Simulation summary

[LDA] GaAlN2 [P3m1]: volume = 10.7 Å^3/atom